AM05 run on Zr2CSb [P63/mmc] finished: calculated electronic band gap = 0.00 eV
DFT-HSE06 run on Pd2In3 [P-3m1], +1% strain applied along the [11-20] axis finished: calculated electronic band gap = 0.00 eV
DFT-r2SCAN run on Ti4ZrN4 [I4/m], under biaxial strain of -3% in the (001) plane finished: calculated electronic band gap = 0.00 eV
TASK run on MgZnCd2Te4 [Cm], under biaxial strain of -3% in the (010) plane finished: calculated electronic band gap = 2.27 eV
HSEsol+SOC run on Mg2YZn4 [I4/mmm] finished: calculated electronic band gap = 0.00 eV
DD-r2SCANH run on Sr4SSe3 [Pmmm] finished: calculated electronic band gap = 3.92 eV
DFT-PBEsol run on SnGeSi4 [Imm2] finished: calculated electronic band gap = 0.20 eV
HSE06+D3(BJ) run on BeTe [P4/nmm] finished: calculated electronic band gap = 2.57 eV; vs experimental value: BeTe (F-43m): band gap = 2.8 eV (indirect)
DFT-HSE06 run on GaAl2N2Sb [I-4m2], keeping the GaAl2N2As lattice finished: calculated electronic band gap = 0.00 eV
DD-RSH-CAM+SOC run on Ba2GeO4 (dibarium germanate) [Pnma] finished: calculated electronic band gap = 7.67 eV
DFT-PBEsol run on BaMg2In2 [I4/mmm] finished: calculated electronic band gap = 0.00 eV
DFT-HSE06 run on Be5S4Te [I-4m2] finished: calculated electronic band gap = 2.24 eV